Computed values

Calculations on cubic AlAs(100) on a tetragonal Cu$_{2}$ZnSnSe$_{4}$(100) substrate with r2SCAN+rVV10 with HSE06 band edges yield a valence offset (film less substrate) of -0.537 eV and a conduction offset (film less substrate) of 0.680 eV. With r2SCAN with HSE06 band edges, we obtain for In$_{3}$Bi on a SiO$_{2}$ substrate (remark: a learned potential made the glass; doubtful) a hole barrier of 5.19 eV. Calculations on P213 ZrOS(100) on F-43m GaAs(100), fit 2 with r2SCAN+rVV10 yield a shortest distance across of 2.39 Å and an interface dipole of -0.137 eV. Calculations on a film of cubic La$_{2}$Zr$_{2}$O$_{7}$(110) on cubic YNiSb(110) with r2SCAN+rVV10 yield a work of separation of 0.936 J/m², a shortest distance across of 1.99 Å and an interface dipole of -1.04 eV.